Computed values

Fe3CoAs4 [Pm] | r2SCAN | formation enthalpy -0.11 eV atom⁻¹